DFT results

[r²SCAN] Ca3Y2Ni2 (P-6m2): formation energy per atom = -0.2 eV per atom
[GGA-PBE] Cr2F5 (Imma): formation energy per atom = -2.5 eV per atom
[r²SCAN] KSr2PCl2 (P-3m1): formation energy per atom = -2.0 eV per atom
[r²SCAN] TcMnAs (P-62m): formation energy per atom = -0.3 eV per atom
[r²SCAN+U] MnGeO3 (Pmma): formation energy per atom = -1.9 eV per atom
[r²SCAN+rVV10] EuIBr (Pnma): formation energy per atom = -2.1 eV per atom
[r²SCAN+rVV10] Lu8B18O27Cl24 (R3): formation energy per atom = -2.6 eV per atom
[r²SCAN+rVV10] TaSiCl8 (C2/m): formation energy per atom = -1.6 eV per atom
[GGA-PBE] Sc2ZrCu2Si3 (Cmcm): formation energy per atom = -0.7 eV per atom
[r²SCAN] Mn3Co6Sn2As (Immm): formation energy per atom = -0.2 eV per atom
[r²SCAN] NaFe2O2N (P2_1): formation energy per atom = -1.2 eV per atom
[r²SCAN+D4] AlSb2S4Br (C2/m): formation energy per atom = -0.7 eV per atom
[r²SCAN] Sc5Ti3Rh2Cd2 (F-43m), NSP calculation: formation energy per atom = -0.3 eV per atom
[r²SCAN] K2RuNbO6 (R-3): formation energy per atom = -2.1 eV per atom
[r²SCAN] CsCrF4 (P-62m): formation energy per atom = -3.2 eV per atom
[HSE] MgAlAsSe (P3m1): formation energy per atom = -0.9 eV per atom
[GGA-PBE] Ti2TaSn (P4_2/mmc): formation energy per atom = -0.2 eV per atom
[r²SCAN+D4] AgHgAlI6 (Fdd2): formation energy per atom = -0.5 eV per atom
[r²SCAN+U] ErCrTeO6 (P-31c): formation energy per atom = -2.4 eV per atom
[r²SCAN+D4] GaAlTe2 (P6_3mc): formation energy per atom = -0.4 eV per atom
[GGA-PBE] FeBe4Al (F-43m): formation energy per atom = -0.2 eV per atom
[GGA-PBE] Y3Mg13 (Im-3m): formation energy per atom = 0.0 eV per atom
[r²SCAN+U] Lu2MnTcO6 (P2_1/c): formation energy per atom = -2.9 eV per atom
[r²SCAN] KBaRe2O6 (P4/mmm), NSP calculation: formation energy per atom = -2.1 eV per atom
[GGA-PBE] Cs2BaSrF6 (Fm-3m): formation energy per atom = -3.4 eV per atom
[r²SCAN] KPt3CuAg (P6/mmm): formation energy per atom = -0.1 eV per atom
[r²SCANh] Ba2Sr2Nb2O9 (P-3m1): formation energy per atom = -3.2 eV per atom
[r²SCAN+rVV10] NaCaC8 (Cmmm): formation energy per atom = 0.0 eV per atom
[r²SCAN] tetragonal Tl2Ba2CuO6: formation energy per atom = -1.6 eV per atom
[r²SCAN+U] LiGdW2O8 (P-1): formation energy per atom = -2.7 eV per atom
[r²SCAN+rVV10] TlBiO2 (P4/nmm): formation energy per atom = -1.0 eV per atom
[r²SCAN+rVV10] CsLi2Cl3 (P-4m2): formation energy per atom = -2.2 eV per atom